Simulation summary

crystal & system & theory & remark & result \\
\hline
In-Zn-O in the amorphous phase (In:Zn at. ratio 5:1) & In atom (neighbours O at 2.00, 2.05, 2.09 and 2.13 Å; nearest metal Zn at 3.16 Å; 3.96 Å from the defect) at interstitial H (charge +1; as a hydroxyl; nearest metals In at 2.6 Å, In at 2.7 Å, In at 2.8 Å, In at 2.9 Å and In at 3.1 Å) & HSE06 ΔSCF on r2SCAN geometries & not checked against measurements; a learned potential made the glass; without the cell's charged background, about 0.2 eV higher per unit of positive charge & E$_{B}$(In 3d) − ⟨E$_{B}$(In 3d, defect-free film)⟩ 0.15 eV \\
In-Ga-O in the amorphous phase (In:Ga at. ratio 1:1) & In atom (neighbours O at 2.12, 2.14, 2.15 and 2.23 Å; H at 1.80 Å; nearest metal In at 3.24 Å; 1.8 Å from the defect) at an O vacancy holding two H (charge 0; as two H on metals; the missing O was bonded to 2 In and 2 Ga; nearest metals Ga at 2.2 Å, Ga at 2.2 Å, In at 2.3 Å, In at 2.8 Å and In at 3.4 Å) & LAK ΔSCF on r2SCAN geometries & not checked against measurements; a learned potential made the glass & E$_{B}$(In 3d) − ⟨E$_{B}$(In 3d, defect-free film)⟩ 0.13 eV \\
amorphous Al$_{2}$O$_{3}$ film on bixbyite-phase In$_{2}$O$_{3}$(001) & In atom (bonded to 5 O at 2.08 to 2.26 Å; 2.7 Å from the defect's centre; 0.8 Å into the bixbyite In2O3 from the interface) at an O vacancy with added F (charge +1; 1.4 Å into the amorphous Al2O3 from the interface) in a stack & PBEsol ΔSCF on HSE06 geometries & atoms' shifts narrowly missed their lab check; one small model of the interface & defect-induced shift in the In 3d binding energy of the same atom 0.58 eV; initial-state contribution to the In 3d core-level shift relative to the same atom without the defect 0.58 eV; final-state contribution to the In 3d core-level shift relative to the same atom without the defect 0.00 eV \\
amorphous InGaZnO$_{4}$ generated with a cooling rate of 3 K/ps & random atom, pristine structure & r2SCAN ΔSCF & not checked against measurements; a learned potential made the glass & In 3d XPS binding-energy shift from the element's mean in the defect-free film (16-site average) -0.08 eV; minimum ΔE$_{B}$(In 3d) over 16 sites, referenced to the mean for In in the defect-free film -0.62 eV; In 3d core-level binding energy shift relative to the In average in the defect-free film (maximum over 16 sites) 0.37 eV; 1-sigma scatter of the indium 3d core-electron binding energy shift (ΔCEBE) across 16 sites 0.28 eV; mean In 3d core-level binding-energy shift over the 8 sites bonded to 5 O (relative to the In mean in the defect-free film) 0.06 eV; mean In 3d core-level binding-energy shift over the 8 sites bonded to 6 O (relative to the In mean in the defect-free film) -0.21 eV \\
amorphous InGaZnO_x (In/Ga/Zn molar ratio 10/1/1) & In atom (neighbours O at 2.05, 2.06, 2.11, 2.15 and 2.30 Å; nearest metal In at 3.30 Å; 3.4 Å from the defect) at interstitial H (charge +1; as a hydroxyl; nearest metals Ga at 2.4 Å, In at 2.6 Å, In at 2.8 Å, In at 2.9 Å and Zn at 3.2 Å) & HSE06 ΔSCF on r2SCAN geometries & not checked against measurements; a learned potential made the glass; includes a lasting rearrangement of the glass; without the cell's charged background, about 0.2 eV higher per unit of positive charge & E$_{B}$(In 3d) − ⟨E$_{B}$(In 3d, defect-free film)⟩ -0.12 eV \\
In-Ga-O in the amorphous phase (In:Ga at. ratio 2:1) & In atom (with a share of the trapped electrons; neighbours O at 2.17, 2.17, 2.24, 2.27 and 2.33 Å; H at 2.38 Å; nearest metal In at 3.09 Å; 1.96 Å from the defect) at an O vacancy holding one H (charge -1; as H on metal; the missing O was bonded to 2 In and 2 Ga; nearest metals In at 1.6 Å, In at 2.0 Å, Ga at 2.2 Å, Ga at 3.0 Å and Ga at 3.3 Å) & LAK ΔSCF on r2SCAN geometries & not checked against measurements; a learned potential made the glass; it may ionize in a larger cell; metals trap two of the electrons, and in HSE06 such forms are almost never as stable as charge +1; includes a lasting rearrangement of the glass; without the cell's charged background, about 0.2 eV higher per unit of positive charge & E$_{B}$(In 3d) − ⟨E$_{B}$(In 3d, defect-free film)⟩ -0.49 eV \\
ZnSe & In–vacancy complex (InZn–VSe), charge -1, atom: In with 3 Zn at 2.73 to 3.24 Å and 3 Se at 2.79 to 3.05 Å, part of the defect & PBEsol ΔSCF on r2SCAN geometries & such values missed their lab check, which had only other elements & In 3d binding energy minus that of indium substituting for zinc in charge state +1 -1.35 eV \\
amorphous InGaZnO_x (In/Ga/Zn molar ratio 2/1/1) & In atom (neighbours O at 2.06, 2.11, 2.14 and 2.24 Å; H at 1.81 Å; nearest metal Ga at 3.05 Å; 1.81 Å from the defect) at an O vacancy holding one H (charge +1; as H on metal; the missing O was bonded to 3 In; nearest metals In at 1.9 Å, In at 2.1 Å, In at 2.3 Å, In at 3.1 Å and Ga at 3.3 Å) & r2SCAN ΔSCF & not checked against measurements; a learned potential made the glass; without the cell's charged background, about 0.2 eV higher per unit of positive charge & E$_{B}$(In 3d) − ⟨E$_{B}$(In 3d, defect-free film)⟩ 0.35 eV \\
amorphous InGaZnO_x (In/Ga/Zn molar ratio 4/2/3) & metal with a share of the trapped electrons at an O vacancy holding one H (charge -1; with two electrons trapped on metals) & LAK ΔSCF on r2SCAN geometries & not checked against measurements; a learned potential made the glass; without the cell's charged background, about 0.2 eV higher per unit of positive charge; most sites may ionize in a larger cell; some sites include a lasting rearrangement of the glass; most sites are probably less stable than at charge +1 & mean In 3d core-level binding-energy shift over the 9 sites bonded to 3 O (relative to the In mean in the defect-free film) -0.44 eV; mean In 3d core-level binding-energy shift over the 10 sites bonded to 4 O (relative to the In mean in the defect-free film) -0.44 eV; mean In 3d core-level binding-energy shift over the 5 sites bonded to 5 O (relative to the In mean in the defect-free film) -0.59 eV \\
amorphous In-Zn oxide (In:Zn = 1:3) & In atom (with a share of the trapped electrons; neighbours O at 2.12, 2.18, 2.28 and 2.30 Å; nearest metal Zn at 2.86 Å; 1.71 Å from the defect) at an O vacancy with one H 2.4 Å away (charge -1; as H on metal; the missing O was bonded to 1 In and 3 Zn; the metals nearest to the vacant site are In at 1.7 Å, Zn at 1.8 Å, Zn at 2.0 Å, Zn at 2.3 Å and In at 3.3 Å) & HSE06 ΔSCF on r2SCAN geometries & not checked against measurements; a learned potential made the glass; it may ionize in a larger cell; metals trap two of the electrons, and in HSE06 such forms are almost never as stable as charge +1; without the cell's charged background, about 0.2 eV higher per unit of positive charge & E$_{B}$(In 3d) − ⟨E$_{B}$(In 3d, defect-free film)⟩ -0.99 eV \\
In-Zn-O in the amorphous phase (In:Zn at. ratio 2:1) & In atom (with a share of the trapped electrons; neighbours O at 2.14, 2.19, 2.24 and 2.38 Å; nearest metal Zn at 2.84 Å; 1.81 Å from the defect) at an O vacancy holding one H (charge -1; as H on metal; the missing O was bonded to 2 In and 2 Zn; nearest metals Zn at 1.8 Å, In at 1.8 Å, Zn at 2.3 Å, In at 2.3 Å and Zn at 3.3 Å) & LAK ΔSCF on r2SCAN geometries & not checked against measurements; a learned potential made the glass; the structure isn't a minimum in HSE06; it may ionize in a larger cell; metals trap two of the electrons, and in HSE06 such forms are almost never as stable as charge +1; without the cell's charged background, about 0.2 eV higher per unit of positive charge & E$_{B}$(In 3d) − ⟨E$_{B}$(In 3d, defect-free film)⟩ -0.57 eV \\
amorphous InGaZnO_x (In/Ga/Zn molar ratio 4/1/1) & In atom (neighbours O at 2.13, 2.14, 2.14 and 2.15 Å; H at 1.85 Å; nearest metal In at 3.28 Å; 1.85 Å from the defect) at interstitial H (charge -1; as H on metal; nearest metals In at 1.8 Å, In at 2.1 Å, Zn at 3.0 Å, In at 3.1 Å and In at 3.4 Å) & LAK ΔSCF on r2SCAN geometries & not checked against measurements; a learned potential made the glass; usually not the lowest form at this charge; without the cell's charged background, about 0.2 eV higher per unit of positive charge & E$_{B}$(In 3d) − ⟨E$_{B}$(In 3d, defect-free film)⟩ -0.06 eV \\